When I substituting for Te in kotulskite (PdTe) in P63/mmc (1 in 16) is calculated with hybrid DFT (HSE06), the near-Fermi-level density of states (DOS, window half-width ≈ 0.4 eV) is 0.419 states/eV per atom.
When Ru<sub>2</sub>MgGe<sub>2</sub> in P4/mbm is calculated with hybrid DFT (HSE06), the near-Fermi-level density of states (DOS, window half-width ≈ 0.4 eV) is 0.285 states/eV per atom.
When a neutral hafnium-site vacancy (VHf) (next to 2 C and 4 N) in TaHf<sub>3</sub>C<sub>2</sub>N<sub>2</sub> in Cmmm (cell size N<sub>atoms</sub> = 32) is calculated with vdW-DF3-opt1, the near-Fermi-level density of states (DOS, window half-width ≈ 0.4 eV) is 0.233 states/eV per atom.
When tin at the platinum position (SnPt) in damiaoite (In<sub>2</sub>Pt) (dopant: Sn, 25%) is calculated with hybrid DFT (HSE06), the near-Fermi-level density of states (DOS, window half-width ≈ 0.4 eV) is 0.269 states/eV per atom.
When a neutral Nb-on-Hf antisite in Hf2NbAl in Cmcm (32-atom cell) is calculated with DFT (PBEsol), the near-Fermi-level density of states (DOS, window half-width ≈ 0.4 eV) is 0.922 states/eV per atom.
We ran hybrid DFT (HSE06) on neutral interstitial lanthanum (La<sub>i</sub>) in Zn<sub>9</sub>Ru<sub>2</sub>La<sub>3</sub> in C2/m (cell size N<sub>atoms</sub> = 28) and found that its near-Fermi-level density of states (DOS, window half-width ≈ 0.4 eV) is 0.530 states/eV per atom.
We ran r2SCAN+D3(BJ) on tin at the hafnium position (SnHf) (10-fold site) in Hf<sub>3</sub>Te<sub>2</sub> in I4/mmm (1-in-15 replacement) and found that its near-Fermi-level density of states (DOS, window half-width ≈ 0.4 eV) is 0.472 states/eV per atom.
We ran r2SCAN+D3(BJ)+SOC on Mg substituting for In in LaPd9In2 in P4/mmm (1 in 4) and found that its near-Fermi-level density of states (DOS, window half-width ≈ 0.4 eV) is 0.626 states/eV per atom.
When aluminum at the palladium position (AlPd) (site 1 of 4) in keithconnite (Pd<sub>20</sub>Te<sub>7</sub>) (1-in-20 replacement) is calculated with hybrid DFT (HSE06), the near-Fermi-level density of states (DOS, window half-width ≈ 0.4 eV) is 0.310 states/eV per atom.
When La8Ge5As in I-4 is calculated with HISS, the near-Fermi-level density of states (DOS, window half-width ≈ 0.4 eV) is 0.540 states/eV per atom.
We ran rev-vdW-DF2 on B1 CdO and found that its near-Fermi-level density of states (DOS, window half-width ≈ 0.4 eV) is 0.305 states/eV per atom.
When tin at the aluminum position (SnAl) in AlNb<sub>4</sub>C<sub>3</sub> MAX phase (dopant: Sn, 12.5%) is calculated with DFT (PBEsol), the near-Fermi-level density of states (DOS, window half-width ≈ 0.4 eV) is 0.316 states/eV per atom.
We ran HISS on Pd<sub>3</sub>S<sub>4</sub> in Fd-3m and found that its near-Fermi-level density of states (DOS, window half-width ≈ 0.4 eV) is 0.159 states/eV per atom.
When sodium at the calcium position (NaCa) in InCa<sub>3</sub>O in Pm-3m (dopant: Na, 16.7%) is calculated with hybrid DFT (HSE06), the near-Fermi-level density of states (DOS, window half-width ≈ 0.4 eV) is 0.362 states/eV per atom.
When PtTi<sub>3</sub>Se<sub>6</sub> in R-3 is calculated with rev-vdW-DF2 (remark: doubtful: the average over energy may be far from the value at the Fermi level itself, and can even change the other way), the near-Fermi-level density of states (DOS, window half-width ≈ 0.4 eV) is 0.556 states/eV per atom.
We ran DFT (PBEsol) on neutral interstitial iridium (Ir<sub>i</sub>) in Ir<sub>6</sub>YGe<sub>3</sub>Si in P-6m2 (cell size N<sub>atoms</sub> = 33) and found that its near-Fermi-level density of states (DOS, window half-width ≈ 0.4 eV) is 0.375 states/eV per atom.